Computed values

bixbyite In2O3 (space group Ia-3), Re on In's site, on the In site with 6 O neighbours at a mean 2.19 Å, net spin 0 μB at charge +4 and 1 μB at charge +3 by r2SCAN meta-GGA (remark: such values missed their lab check) => emission width at 0 K (electron capture at charge +4) 0.44 eV
low-density amorphous InGaZnO4 (5.24 g/cm³), In atom (bonded to 4 O; to 5 O without the defect; 3.30 Å from the defect) at interstitial H (charge -1; as a hydroxyl; nearest metals Zn at 2.5 Å, Zn at 2.6 Å, In at 2.8 Å, Ga at 2.9 Å and Zn at 3.1 Å) by r2SCAN meta-GGA (remark: such values missed their lab check, which had only other elements; a learned potential made the glass; the structure isn't a minimum in HSE06; metals trap two of the electrons, and in HSE06 such forms are almost never as stable as charge +1) => quadrupole coupling C_Q of ¹¹⁵In 210 MHz, field-gradient asymmetry η 0.76
a single S adatom on Nb(110) by r2SCAN+rVV10 => distance to the nearest Nb atom (at its lowest site) 2.42 Å, height above the clean surface's outermost atom (at its lowest site) 1.70 Å, Bader charge (at its lowest site) -1.08 e, magnitude of its Hirshfeld spin moment (at its lowest site) 0.00 μB
the reactant complex of the gas-phase protolysis Ta(CH3O)3F2 + CH3OH → Ta(CH3O)4F + HF, singlet by ωB97X-D3(BJ) => entropy at 298 K and 1 bar relative to the separated reactants -166.4 J/(mol K), total Hirshfeld charge on the first reactant's atoms -0.21 e
a free-standing (111) film of 6 cation layers cut from cubic (fluorite, Fm-3m) CeO2, 1×2 cell, bare, doped with 2 Y for Ce and 1 O vacancy per 102 Å² cell, dopants in the outermost cation layer by r2SCAN+rVV10 (remark: not checked against measurements) => solution energy (taking up bixbyite Y2O3 and giving off fluorite CeO2) 0.292 eV per Y, change on doping in the vacuum-level step (face near the dopants minus far face) -0.31 eV
reaction of adsorbed NH3 with adsorbed F to give adsorbed NH2 and adsorbed HF on Rh(111) pre-covered with 11.9 F atoms per nm², A = 1.01 nm² by r2SCAN+rVV10//rev-vdW-DF2 (remark: the same calculation in rev-vdW-DF2 missed its lab check on clean surfaces' barriers; the barrier may be too high, as the path starts above the reactants' lowest state; the saddle has no imaginary mode on a rigid slab; the slab's lower magnetic state isn't used) => activation barrier from the separately adsorbed reactants 1.53 eV
alpha-Al2O3 (space group R-3c, rhombohedral), Al-site C neighboring O-site F, charge +3, spin 1/2, about C1 symmetry, nucleus: O with 4 Al at 1.87 to 2.06 Å, 2.43 Å from the atom with the most spin by DD-PBE0 on HSE06 geometries (remark: the sign means little, as η is near 1) => quadrupole coupling eQVzz/h of ¹⁷O 0.95 MHz
an O vacancy with added F near the interface of HfSiO4 on Si(001), 0.4 Å into the amorphous HfSiO4 from interface 1, the upper (001) face of Si against HfSiO4 by HISS (remark: one site in one model; a lower structure may be missing; not checked against measurements) => binding energy (positive if bound) relative to a free F atom (Fermi level at the VBM of Si) 6.00 eV
wurtzite GaN, Ga-site Mo, charge +1, spin 1, about C3v symmetry, nucleus: N with 3 Ga at 1.98 Å and 1 Mo at 2.02 Å, 2.02 Å from the atom with the most spin by r2SCAN on HSE06 geometries (remark: in a test radical the isotropic part was over 25% off the all-electron value) => isotropic ¹⁴N hyperfine coupling a 0.02 MHz, axial ¹⁴N hyperfine coupling b (A∥ = a + 2b) -0.95 MHz
H-elimination step cyclo[CH2CH2CH2CH2CH]* → cyclo[CH2CH2CH2CHCH]* + H* on a HfN(100) slab with Hf/N termination by harmonic transition-state theory on optB88-vdW//rev-vdW-DF2 (remark: the same calculation in rev-vdW-DF2 missed its lab check on barriers) => log10 of the forward rate constant in s⁻¹ (200 °C) 3.8, log10 of the forward rate constant in s⁻¹ (300 °C) 5.4, log10 of the forward rate constant in s⁻¹ (400 °C) 6.6, log10 of the backward rate constant in s⁻¹ (300 °C, per site at unit coverages) 4.7
H3O⁺-mediated Al–O bond hydrolysis in Al(OH)2(H2O)–OAl(OH)2(H2O) (Al2O3 cluster model) in aqueous solution, hydrolysis reaction, 3 additional explicit waters, etchant concentration 1 mol/L by DLPNO-CCSD(T)/CBS//B3LYP-D4 plus ωB97M-V/SMD solvation (remark: this method missed its lab check; includes the metal's uptake of water; the metal may hold too few waters; forms with a further bridge, which can be much lower, were left out) => Gibbs energy of the product complex relative to the separated reactants (25 °C) -24.4 kJ/mol
PtAl2 (space group Fm-3m), P trapped at a vacancy of Al by RPBE on rescaled r2SCAN geometries (remark: not checked against measurements; the lowest interstitial has a host atom off its site, which may take a high barrier to reach; in the undisturbed crystal it would dissolve less, bind to vacancies much more strongly and perhaps move faster) => log10 of the vacancies per host atom needed to trap half of the P (100 °C) -18.2, log10 of the vacancies per host atom needed to trap half of the P (400 °C) -9.9, log10 of the vacancies per host atom needed to trap half of the P (800 °C) -6.1
Ta2N (space group P-31m), Os migration by the vacancy mechanism, on Ta's site, paired with a vacancy of Ta by r2SCAN meta-GGA => Bader charge of Os (in the lowest state) -0.38 e, magnetic moment of Os (in the lowest state) 0 μB, relaxation volume (in the lowest state) -6.7 Å³, shortest Os-N distance (in the lowest state) 2.06 Å
amorphous SiO2 with 4.1×10¹⁴ OH/cm², reaction O-H* + O-PCl2* → (O)2PCl* + HCl (later ligand exchange; following O-H* + PCl3 → O-PCl2* + HCl; the grafted P is bonded to one O of the surface), surface supercell of 1.45 nm² by r2SCAN+rVV10 (remark: one patch of a glass that a learned potential made) => zero-point correction to the activation barrier -0.03 eV, zero-point correction to the reaction energy (to the separated products) -0.12 eV
Pr-doped polar orthorhombic HfO2 (Pca2₁) with Pr on 18.8% of cation sites and charge-compensating vacancies on 4.69% of O sites, stress-free, Hf26Pr6O61 SQS supercell, one configuration by DFT-LDA (remark: not checked against measurements; the polar phase is strongly distorted; 4f levels left out) => calculated band gap (counting any defect levels) 3.52 eV
gas-phase formation of NbH3F2 and BH2F from NbH2F3 and BH3 via ligand exchange by ωB97M-V//ωB97X-D3(BJ) (remark: not checked against measurements) => reaction enthalpy at 298 K -27.1 kJ/mol, Gibbs energy of reaction at 100 °C and 1 bar -32.2 kJ/mol, Gibbs energy of reaction at 200 °C and 1 bar -33.5 kJ/mol, Gibbs energy of reaction at 300 °C and 1 bar -34.8 kJ/mol, Gibbs energy of reaction at 400 °C and 1 bar -36.0 kJ/mol
monoclinic O2Zr, Zr-site Ni, charge +1, spin 1/2, about C1 symmetry, nucleus: Ni with 6 O at 1.84 to 2.05 Å, part of the defect, 1.93 Å from the atom with the most spin by PBEsol on HSE06 geometries (remark: not checked against measurements; a lower, rearranged state exists) => quadrupole coupling eQVzz/h of ⁶¹Ni -10.5 MHz
reaction Ru(Cp)* → Ru(cyclo[CCHCHCHCH])* + H* on Al/Ru-terminated RuAl(110) by harmonic transition-state theory on rev-vdW-DF2 (remark: this method missed its lab check on barriers) => log10 of the forward rate constant in s⁻¹ (200 °C) 3.1, log10 of the forward rate constant in s⁻¹ (300 °C) 4.7, log10 of the forward rate constant in s⁻¹ (400 °C) 5.9
Cu (space group Fm-3m, cubic), Si atom adsorption on the (100) surface, unreconstructed vicinal (9 -1 1) surface, steps along [011], terrace width 11.4 Å, one Si per 7.6 Å of step length, Si at a step site, bound to 2 step-edge and 2 terrace Cu atoms by DFT (PBEsol) (remark: not checked against measurements; on a coarse k-mesh; may be a saddle) => energy above its best site at the step 0.38 eV
SiH2Cl2 adsorbed on Cl-precovered (8.9 nm⁻²) Si-terminated Mo3Si(110), A = 1.35 nm² by r2SCAN+rVV10//rev-vdW-DF2 (remark: the same calculation in rev-vdW-DF2 missed its lab check on clean surfaces; it may split as it lands) => adsorption energy (negative if bound) -0.39 eV
monoclinic HfO2(001) on amorphous SiO2, added Y atom (bonded to 7 O at 2.06 to 2.74 Å; 1.0 Å into the monoclinic HfO2 from the interface) at Y on Hf's site (charge +1; 1.0 Å into the monoclinic HfO2 from the interface) in a stack by HSE06 ΔSCF (remark: atoms' shifts narrowly missed their lab check; one small model of the interface; not converged with the cell's size) => difference of the Y 3d binding energy from that of gaseous YF3 (the solid's counted from the valence band maximum of monoclinic HfO2, and the gas's from the vacuum level) -11.18 eV
elementary step Al(Me-amd)(C2H5)* → Al(C2H5)* + Me-amd* on the Al-terminated Ni2Al3(10-11) surface, Me-amd: N,N'-dimethylacetamidinate by harmonic transition-state theory on rev-vdW-DF2 (remark: this method missed its lab check on barriers; DFT didn't follow the whole path) => log10 of the forward rate constant in s⁻¹ (200 °C) 2.8, log10 of the forward rate constant in s⁻¹ (300 °C) 4.7, log10 of the forward rate constant in s⁻¹ (400 °C) 6.0, log10 of the backward rate constant in s⁻¹ (300 °C, per site at unit coverages) 3.4
amorphous In-Ga-Zn-O (In:Ga:Zn = 1:2:1), Ga atom (bonded to 5 O at 1.83 to 2.28 Å), defect-free, melt-quenched sample 7 by r2SCAN with semicore states (remark: such values missed their lab check; a learned potential made the glass) => quadrupole coupling C_Q of ⁷¹Ga 17.1 MHz
Ge(110), with one H on each top Ge atom, etch step (*Ge)(*GeH)2GeF + HF(g) + NH3(g) → (*GeH)2GeF2 + *GeH + NH3(g) (HF breaking the Ge-Ge back bond, with NH3 as the proton's relay), 1.36 nm² cell by rev-vdW-DF2//r2SCAN+rVV10 (remark: r2SCAN+rVV10 missed its lab check on barriers; a higher saddle may lie on the way; a lower path may exist; the saddle covers only a later part of the step) => activation barrier (from the adsorbed state) 1.58 eV, transition-state energy (relative to the separated reactants) 0.54 eV